F interstitial at the NiSi(100)/Si(111) interface, 2D concentration of 0.65×10¹⁴ atoms per cm² | r²SCAN (remark: another sort of site lies lower; the contact is strongly strained; an idealized interface; this method failed its lab check) | segregation energy (from the interior of Si) -1.29 eV | segregation energy (from the interior of NiSi) -2.83 eV
cubic SiC2N4 (100) on top of tetragonal BaHI (001) | r2SCAN+rVV10 | work of separation 0.53 J/m² | shortest distance across 2.64 Å | interface dipole 1.59 eV
monolayer BiOCl on 1T-TaSe2 | r2SCAN+rVV10 | unrelaxed work of separation 0.230 J/m² | spacing 3.281 Å | work function of the contact 4.830 eV
C15 HfMo2 (100) on top of cubic MnS (100) | r2SCAN+rVV10 (remark: this method failed a lab check: work of separation) | work of separation 3.02 J/m²
tetragonal MoSi2 (001) on top of tetragonal Ba3SiO5 (001) | r2SCAN+rVV10 | shortest distance across 1.63 Å | interface dipole 3.87 eV
monoclinic Ta2O5 (100) on top of ilmenite-type CaSnO3 (0001) | r2SCAN+rVV10 | work of separation 0.80 J/m² | shortest distance across 2.25 Å | interface dipole 2.83 eV
NiGe contact to Ge (001) | r2SCAN with HSE06 band edges | electron barrier 0.62 eV | hole barrier 0.03 eV [experiment: NiGe on Ge: Schottky barrier for electrons 0.5 eV (single crystal, (100) face, n-type, apparent barrier, ideality factor 1.49, I-V), Schottky barrier for holes 0.49 eV (film, 298 K, sulfur-segregated interface, approximate, I-V thermionic emission)]
MgCu2 contact to AlGaN2 (000-1) | r2SCAN with HSE06 band edges (remark: this method failed its lab check) | electron barrier 2.19 eV | hole barrier 1.99 eV
Mg (0001) on top of Ta-terminated ε-Fe2N-type Ta2N (0001) | r2SCAN+rVV10 | work of separation 3.02 J/m² | work of adhesion (at most twice the metal's surface energy) 1.33 J/m² | contact angle 0 degrees | spacing 2.44 Å
monolayer PtSe2 on Ni(100) | r2SCAN+rVV10 with HSE06 band edges (remark: this method failed a lab check: a barrier's change between two contacts, against spectra) | electron barrier 1.114 eV | hole barrier 0.627 eV
cubic BaZrO3 (100) on top of cubic RuAl (100) | r2SCAN+rVV10 (remark: an idealized interface; this method failed its lab check) | inverse interface capacitance with frozen ions -2.0 m²/F | added equivalent oxide thickness with frozen ions -0.7 Å
Pm-3m PrHg(110) on Pnma CaSc2O4(100) | r2SCAN+rVV10 with HSE06 band edges (remark: this method failed a lab check: a barrier's change between two metals on one substrate; 4f levels left out) | electron barrier 0.90 eV | hole barrier 4.30 eV